Task: estimate the HSE result for tetragonal Cu₂NaSbSe₄ (I-42m).
Answer: calculated lowest direct bandgap 1.15 eV, density 4.77 g/cm3 and energy above the convex hull of competing phases 18 meV per atom